thortveitite-type indium germanate, (110) face, film thickness 5.3 Å
functional: DFT (PBEsol)
calculated minimum direct band gap: 1.489 eV
experiment: bulk In2Ge2O7 (C2/m): band gap = 4.43 eV